Simulation summary

Ca4SnAs [P4/mmm] | r2SCAN meta-GGA | DOS within ~0.2 eV of E_F 0.415 states/eV per atom | direction-averaged Drude plasma frequency 2.436 eV | in-plane Drude plasma frequency 2.250 eV | c-axis unscreened plasma energy 2.769 eV | ρ × λ (directional average) 34.26 10⁻¹⁶ Ω m² | in-plane ρλ product 39.10 10⁻¹⁶ Ω m²
PdHf2N [P6_3/mmc] | GGA-PBEsol | DOS within ~0.2 eV of E_F 0.651 states/eV per atom | G_H 78.15 GPa | modulus of elasticity (Hill average) 206.5 GPa | single-crystal elastic constant C11 292.6 GPa | single-crystal elastic constant C12 138.7 GPa | single-crystal elastic constant C13 127.5 GPa
Pd3Mg2Sb [P-3m1], under biaxial strain of -1.2% in the (0001) plane | r2SCAN+SOC | DOS within ~0.2 eV of E_F 0.327 states/eV per atom | E_strained − E_unstrained 3.352 meV atom⁻¹ | mean biaxial stress (tension positive) -2.762 GPa
SnInNb6 [Pm-3], uniaxial [001] strain of -1% | GGA-PBEsol | DOS within ~0.2 eV of E_F 1.465 states/eV per atom | E_strained − E_unstrained 1.057 meV atom⁻¹ | applied uniaxial stress (σ > 0 for tension) -1.872 GPa
Hg2Li2PSb [R3m] | GGA-PBEsol | DOS within ~0.2 eV of E_F 0.096 states/eV per atom
orthorhombic NiGe, uniaxial [001] strain of +2% | OFR2 | DOS within ~0.2 eV of E_F 0.339 states/eV per atom | E_strained − E_unstrained 2.085 meV atom⁻¹ | applied uniaxial stress (σ > 0 for tension) 2.023 GPa
TaNbCTe2 [C2/m] | rVV10 | DOS within ~0.2 eV of E_F 0.267 states/eV per atom | G_H 26.17 GPa | modulus of elasticity (Hill average) 68.34 GPa | Poisson's ratio from the Hill-averaged bulk and shear moduli 0.306
MoW4Ta2 [R-3m] | r2SCAN meta-GGA | DOS within ~0.2 eV of E_F 0.368 states/eV per atom
Hf3SSe2Te3 [P3m1] | optB86b-vdW | DOS within ~0.2 eV of E_F 0.207 states/eV per atom
WCu4 [I4/mmm] | r2SCAN+SOC | DOS within ~0.2 eV of E_F 0.394 states/eV per atom
AlZnPdRh [P4mm] | SOGGA | DOS within ~0.2 eV of E_F 0.298 states/eV per atom | mean Fermi velocity ⟨v_F⟩ 6.002 10⁵ m/s | G_H 71.69 GPa | modulus of elasticity (Hill average) 191.4 GPa | single-crystal elastic constant C11 242.4 GPa | single-crystal elastic constant C12 175.4 GPa
rock-salt InSe [Fm-3m], +2% uniaxial strain along [001] | r2SCAN meta-GGA | DOS within ~0.2 eV of E_F 0.442 states/eV per atom | mean Fermi velocity ⟨v_F⟩ 8.959 10⁵ m/s | E_strained − E_unstrained 0.363 meV atom⁻¹ | applied uniaxial stress (σ > 0 for tension) 0.348 GPa